Calculated properties

Within HSE06 hybrid DFT, Fe substituting for Ag in chalcopyrite AgAlS2 in I-42d (1 in 8) is found to have a lattice parameter a of 5.692 Å, a lattice parameter c of 10.43 Å, an average distance from the dopant site to its 4 nearest neighbors of 2.437 Å and a volume change per atom of -1.360 %.
Co substituting for Pd (12-fold site) in Pd5InSb in P4/mmm (1 in 20) was studied in r2SCAN meta-GGA, where its lattice parameter a equals 4.069 Å, its lattice parameter c equals 7.290 Å, its average distance from the dopant site to its 12 nearest neighbors equals 2.818 Å and its volume change per atom equals -0.248 %.